DFT results

Cs2LiPuF6 (space group Fm-3m) / DFT (r2SCAN) / electron effective mass for density of states calculations 28 m0 / electron effective density of states (Nc) at 300 K 3.7e+21 cm⁻³ / splitting between the lowest CB and the next like-spin CB 0.00 eV / energy offset to the CBM of the other spin channel 1.68 eV / hole DOS effective mass 33 m0 / effective density of states for holes at T = 300 K 4.8e+21 cm⁻³
Sc3Au9Zn2 (space group Immm) / DFT (r2SCAN) / minimum Au–Zn interatomic distance 2.67 Å / minimum Sc–Au interatomic distance 2.77 Å
Hg2CdSe3 (space group Cc) / HSE06 with spin–orbit coupling / CBM effective mass 0.04 m0
RaAg6Se4 (space group I4/mmm) / DFT (r2SCAN) / DOS(EF) 0.011 per eV per atom
Na3PaGe2Te6 (space group C2/m) / r²SCAN+rVV10 / CBM effective mass 44.00 m0
C4H12Br4CuN2 (space group C2/c) / r²SCAN+rVV10 / minimum N–H interatomic distance 1.03 Å / minimum H–C interatomic distance 1.09 Å / minimum H–Br interatomic distance 2.33 Å / minimum Cu–Br interatomic distance 2.36 Å
Cs2KLaBr6 (space group P2_1/c) / hybrid DFT (HSE06) / calculated band gap Eg 5.8 eV
CaYNi4P4 (space group P4/mmm) / DFT (r2SCAN) (remark: metallic, and in good metals electrons carry most of the heat) / B/G 1.62 / longitudinal acoustic velocity 6.64 km s⁻¹ / transverse sound velocity 3.86 km s⁻¹ / mean acoustic wave velocity 4.29 km s⁻¹ / Debye temperature TD 530 K / amorphous limit of the lattice thermal conductivity 1.4 W/m-K